Computed values

Calculations on Mg3Ag4Zn4 (I4/mmm) with r2SCAN yield an unscreened free-carrier plasma energy ħω_p of 7.63 eV, a lowest principal unscreened plasma frequency of 7.07 eV, a ħω of the lowest plasmon of 9.40 eV, a plasmonic FOM (−Re ε/Im ε) at 633 nm of 0.60, a solar absorptance α_s (opaque) of 22 % and a daylight transmittance of a 10 nm film of 21 %.
With r2SCAN, we obtain for La3Al2Si4 (C2/m) an unscreened free-carrier plasma energy ħω_p of 3.88 eV, a lowest principal unscreened plasma frequency of 3.21 eV, a ħω of the lowest plasmon of 13.89 eV, a plasmonic FOM (−Re ε/Im ε) at 633 nm of 0.41, a solar absorptance α_s (opaque) of 41 % and a daylight transmittance of a 10 nm film of 36 %.
Calculations on ScPt2In (P4/mmm) with r2SCAN yield an unscreened free-carrier plasma energy ħω_p of 5.13 eV, a lowest principal unscreened plasma frequency of 1.82 eV, a ħω of the lowest plasmon of 11.96 eV, a plasmonic FOM (−Re ε/Im ε) at 633 nm of 0.02, a solar absorptance α_s (opaque) of 42 % and a daylight transmittance of a 10 nm film of 22 %.
With r2SCAN, we obtain for Mg2CuZn (P4/mmm) an unscreened free-carrier plasma energy ħω_p of 8.13 eV, a ħω of the lowest plasmon of 12.39 eV, a plasmonic FOM (−Re ε/Im ε) at 633 nm of 2.2, a solar absorptance α_s (opaque) of 16 %, a daylight transmittance of a 10 nm film of 21 % and a hyperbolic window width of 0.00 eV.
Calculations on ScAu2Zn4 (P42/mnm) with r2SCAN yield an unscreened free-carrier plasma energy ħω_p of 4.63 eV, a lowest principal unscreened plasma frequency of 4.30 eV, a ħω of the lowest plasmon of 12.12 eV, a plasmonic FOM (−Re ε/Im ε) at 633 nm of 0.29, a solar absorptance α_s (opaque) of 34 % and a daylight transmittance of a 10 nm film of 22 %.
With r2SCAN, we obtain for LaMgRh2 (P4/mmm) an unscreened free-carrier plasma energy ħω_p of 4.68 eV, a lowest principal unscreened plasma frequency of 3.34 eV, a ħω of the lowest plasmon of 12.36 eV, a solar absorptance α_s (opaque) of 46 %, a daylight transmittance of a 10 nm film of 20 % and a hyperbolic window width of 0.16 eV.
Calculations on C15 ScNi2 with r2SCAN yield an unscreened free-carrier plasma energy ħω_p of 3.44 eV, a ħω of the lowest plasmon of 9.73 eV, a plasmonic FOM (−Re ε/Im ε) at 633 nm of 0.79, a solar absorptance α_s (opaque) of 34 %, a daylight transmittance of a 10 nm film of 23 % and an average interband contribution to Im(ε) in the 800–2500 nm range of 57.
Calculations on NiAgZn4 (C2/m) with r2SCAN yield an unscreened free-carrier plasma energy ħω_p of 7.10 eV, a lowest principal unscreened plasma frequency of 6.55 eV, a ħω of the lowest plasmon of 11.96 eV, a plasmonic FOM (−Re ε/Im ε) at 633 nm of 0.27, a solar absorptance α_s (opaque) of 30 % and a daylight transmittance of a 10 nm film of 23 %.